Simulation summary

Calculations on hexagonal MoTaSe4 [P-6m2, No. 187] with BEEF-vdW yield a bulk elastic modulus of 28 GPa. With hybrid DFT (HSE06), we obtain for monoclinic KLa2NbO6 [C2/m, No. 12] (-1.5% isotropic strain within the (010) plane) an atomic volume of 15.4 Å^3/atom. Calculations on tetragonal SnSi4 [I-4m2, No. 119] with DFT (PBEsol) (remark: doubtful: the gap is so narrow that the bands may be crossed or inverted) yield a calculated Eg^dir of 0.109 eV. With HSEsol, we obtain for CrB-type tantalum monoboride (-0.8% isotropic strain within the (001) plane) a D(E) averaged from about 0.2 eV below to about 0.2 eV above EF of 0.181 states/eV per atom, a Fermi velocity averaged over the Fermi surface of 7.561 10⁵ m/s, an elastic strain energy of 2.939 meV per atom and a half-trace of the in-plane stress tensor (compression negative) of -5.510 GPa.